Compound & Case & Theory & Remark & Isotropic part of the ¹¹⁵In hyperfine interaction [MHz] & b(¹¹⁵In) (A∥ = a + 2b) [MHz] \\
\hline
indium phosphide & substitutional oxygen impurity at the phosphorus site complexed with a hydrogen interstitial defect (O_P–Hᵢ), charge +1, spin 1/2, about C3v symmetry, nucleus: In with 4 P at 2.55 to 2.56 Å, 6.19 Å from the atom with the most spin, mean of 3 alike & PBEsol on HSE06 geometries & this charge is never the stable one; the isotropic part lacks core polarization & 87.0 & 5.90 \\
bixbyite indium oxide & substitutional nitrogen impurity at the oxygen site complexed with a substitutional titanium impurity at the indium site (NO–TiIn), charge +1, spin 1/2, on the In site with 6 O at a mean 2.19 Å, about C1 symmetry, nucleus: In with 5 O at 2.18 to 2.21 Å and 1 N at 2.28 Å, 2.28 Å from the atom with the most spin & PBEsol on HSE06 geometries & this charge is never the stable one; the isotropic part lacks core polarization & -125 & 1.84 \\